First-principles data

With DFT (PBEsol), we obtain for the (110) surface plane of tetragonal Co1 Ni2 Pd2 (I4mm) (7.4 Å film) a work function Φ of 5.00 eV.
With DFT-LDA, we obtain for neutral V$_{\mathrm{W}}$ in hexagonal Mo1 Se4 W1 (P$\bar{6}$m2) (24-atom cell) (remark: doubtful: the moment doesn't fit the electron count, so bands are partly filled on this k-mesh) a M$_{tot}$ per cell of 0.633 μB and a max. atomic spin moment m$_s$ of 0.054 μB.
With HSE06@PBE, we obtain for N$_{\mathrm{O}}$ (site 1 of 3) in monoclinic Hf1 O8 Si3 (C2/m) (6.25% N) (remark: doubtful) a theoretical largest gap near E$_F$ of 3.377 eV.
Calculations on monoclinic Al1 Bi2 Ga3 P1 Sb1 (Cm) with DFT (PBEsol) yield a crystallographic density D$_x$ of 6.056 g/cc, a mean NN distance of 2.511 Å, a lattice parameter a of 8.547 Å, a lattice parameter b of 8.538 Å, a lattice parameter c of 7.418 Å and a cell angle beta (conventional cell) of 125.2 deg.
Calculations on the (111) surface plane of fluorite-type PtSn$_2$ (Fm$\bar{3}$m) (3.7 Å film) with DFT (PBEsol) yield a work function Φ of 4.11 eV.
With optB88-vdW, we obtain for monoclinic Te8 Ti1 Zr3 (P2/m) a cell volume per atom of 30.0 A^3/atom.
Calculations on the (0001) surface plane of beta-Si$_3$N$_4$ (7.3 Å film) with revPBE+D3(BJ) yield a theoretical VBM–CBM gap of 2.00 eV. Experiment gives bulk Si3N4 (amorphous) a band gap of 5.0 eV (298 K).
Calculations on an isolated sheet of monoclinic In4 S2 Se1 Te1 (Pm) (2 layers) with r²SCAN+D4 (remark: doubtful) yield an electron affinity of 4.78 eV.
Calculations on FeSi-type PtGa with MACE-MPA-0 (machine-learned potential) yield a cell volume per atom of 15.2 A^3/atom.
Calculations on the (110) surface plane of cubic Bi1 K1 Tl2 (Fm$\bar{3}$m) (5.8 Å film) with PET-MAD-S 1.6 (machine-learned potential) yield a surface energy of 0.19 J/m^2.
Calculations on the (10$\bar{1}$0) surface plane of 2H-GaAs (6.9 Å film) with PET-OMAD-S (machine-learned potential) yield a surface energy of 0.56 J/m^2. Experiment gives GaAs (F-43m) a surface energy of 0.76 J/m² (single crystal, (110) face, double cantilever beam).
With DFT-LDA, we obtain for the (010) surface of Ni2GeSi (P21/m) (10.1 Å film) a D(E) averaged from about 0.2 eV below to about 0.2 eV above E$_F$ of 0.389 states/eV per atom.
Calculations on the (001) surface plane of tetragonal Fe2 Si1 (I4/mmm) (13.2 Å film) with DFT-LDA (remark: doubtful: it includes the strain energy of another functional's geometry) yield a surface energy of 3.74 J/m^2.
Calculations on rhombohedral Al3 Ga2 P1 Sb4 (R3m) with PET-OMat-S (machine-learned potential) yield an elastic modulus C$_{44}$ of 27.24 GPa, a Poisson's ratio (Voigt–Reuss–Hill average) of 0.255, a Vickers hardness (empirical model) of 4.573 GPa, a longitudinal wave velocity of the polycrystalline aggregate of 4.592 km/s, a v$_t$ (polycrystal) of 2.635 km/s and a θ$_D$ from the mean sound velocity of 286.6 K.
Calculations on In$_{\mathrm{Si}}$ in trigonal Ge5 Si1 (P3m1) (1 in 4) with DFT (PBEsol) yield a lattice parameter a of 4.008 Å, a lattice parameter c of 9.836 Å, a ⟨d⟩ from the doped site to its 4 NNs of 2.572 Å and a change in average atomic volume of 2.444 %.
With HSE06 hybrid DFT, we obtain for a neutral N vacancy in Al6C3N2 (R-3m) (33-atom cell) a theoretical energy separation between the highest filled and lowest empty states of 0.000 eV and a max. atomic spin moment m$_s$ of 0.035 μB.
With DFT (PBEsol), we obtain for the (0001) surface of Li2MgPb (P63/mmc) (13.0 Å film) a mean NN distance of 2.834 Å, a slab thickness between the outermost nuclei of 11.05 Å and a shortest interatomic distance of 2.731 Å.
With DFT (PBE), we obtain for triclinic Al3 In1 N6 Sc2 (P1) a harmonic mean of the directional hole effective masses of 1.133 m0 and a ΔE$_{mix}$ vs. Cc ScIn$_2$N$_3$ and Cc ScAl$_2$N$_3$ of 31.30 meV atom⁻¹.
With DFT (PBEsol), we obtain for Ge$_{\mathrm{Al}}$ (site 1 of 2) in β-AlF$_3$ (1 in 6) a lattice parameter a of 7.056 Å, a lattice parameter b of 12.17 Å, a lattice parameter c of 7.221 Å, a ⟨d⟩ from the doped site to its 6 NNs of 1.969 Å and a change in average atomic volume of 3.003 %.
With PBEsol+D3(BJ), we obtain for the (110) surface plane of orthorhombic La1 O1 S1 (Cmce) (13.4 Å film) an electron affinity of 1.88 eV.
With r2SCAN meta-GGA, we obtain for the (111) surface plane of cubic W (Pm$\bar{3}$n) (4.0 Å film) a work function Φ of 4.60 eV. Experiment gives W (bcc, Im-3m) a work function of 4.4 eV (single crystal, (111) face, thermionic emission).
With rVV10, we obtain for Ge2SeS (Pm) a cell volume per atom of 23.4 A^3/atom.
With revPBE+D3(BJ), we obtain for the (100) surface plane of tetragonal Al4 Ga1 P5 (I$\bar{4}$m2) (5.8 Å film) an electron affinity of 5.02 eV.
Calculations on neutral Ge$_{\mathrm{Si}}$ (site 2 of 2) in tetragonal Ge1 N8 Si5 (I$\bar{4}$) (28-atom cell, from the pure elements) with SevenNet-l3i5 (machine-learned potential) yield an energy of formation of 2.46 eV.